r²SCAN+rVV10 predicts that tetragonal SnNa$_{4}$S$_{4}$ (P-42$_{1}$c, tetragonal) has a bulk modulus of 29 GPa. DFT-r2SCAN gives tetragonal InHf$_{2}$ScN (P4/mmm, tetragonal) a bulk modulus of 141 GPa. r²SCAN+rVV10 gives orthorhombic Ga$_{2}$InAs$_{3}$ (Cmc2$_{1}$, orthorhombic) a bulk modulus of 69 GPa. DFT-r2SCAN gives monoclinic Ir$_{3}$SnTe$_{5}$ (P2/m, monoclinic) a bulk modulus of 117 GPa. DFT-r2SCAN gives NiAlSi (P3m1) a bulk modulus of 150 GPa. DFT-r2SCAN gives orthorhombic LiKC$_{2}$ (Pmmn, orthorhombic) a bulk modulus of 32 GPa. r²SCAN+rVV10 predicts that cubic Cs$_{3}$SbO$_{3}$ (P2$_{1}$3, cubic) has a bulk modulus of 23 GPa. DFT-r2SCAN predicts that β-Ta$_{2}$N has a bulk modulus of 302 GPa. Experimentally, Ta2N (phase not stated) has a bulk modulus of 360 GPa.